DFT results

GGA-PBEsol gives P on the N site (PN) in beta-silicon nitride (N Wyckoff site 6h, neutral charge state, P displaced from the site on relaxation) (remark: its small supercell probably lowers the symmetry) a phosphorus–silicon separation (2 closest Si atoms neighbouring P or its initial position) of 2.11 Å, a k_stretch(P–Si) for the 2 nearest Si neighbouring P or its starting site of 16.0 eV/Å², a P–Si distance for the 3rd nearest Si atom among the neighbors of P and of its initial site of 2.12 Å and a P–Si bond-stretching force constant (3rd closest Si atom among the neighbours of P and of its original site) of 15.5 eV/Å².